Calculations on the gas-phase dissociative electron attachment e⁻ + Si(iPr)F2 → SiF2 + iPr⁻ with B2GP-PLYP-D3(BJ)//ωB97X-D3(BJ) (remark: not checked against measurements) yield a thermodynamic threshold (T = 0 K) of 1.84 eV.